First-principles data

Within DFT-HSE06, a Zr atom occupying an Al lattice site adjacent to a N vacancy defect in AlN (charge 0, spin 1, about Cs symmetry, nucleus: Al with 3 N at 1.89 to 1.92 Å, 2.84 Å from the atom with the most spin) (remark: the isotropic part lacks core polarization) is found to have a principal ²⁷Al hyperfine value (smallest in size) of 55.0 MHz, a principal ²⁷Al hyperfine value (middle in size) of 58.7 MHz and a principal ²⁷Al hyperfine value (largest in size) of 78.0 MHz.